Calculated properties

a mean-field microkinetic model on rev-vdW-DF2 (worse than guessing on published processes) gives Ru growth on Ru(0001) by thermal ALD, half-cycle A: Ru(tmm)(CO)₃, half-cycle B: HCHO (doses: 10 Pa for 2 s then 100 Pa for 10 s, with 5 s purges, tmm: trimethylenemethane) (remark: this model missed its lab check; the model has no sink for the precursor's carbon, so any that stays limits growth; by-products leave only because the model's crowding weakens their binding; self-limited growth, with solid C favoured) a net GPC (Ru, 200 °C) of 0.16 atoms/nm² and a net GPC (Ru, 300 °C) of 0.92 atoms/nm².